First-principles data

crystal; system; method; calculated gap between the filled and empty levels at Γ (in a periodic sheet of 96 atoms) [eV]
one NH3 molecule on free-standing monolayer h-BN with a triangular nine-atom hole (six B and three N) whose 9 rim atoms each carry one H; physisorbed; r2SCAN+rVV10; 4.76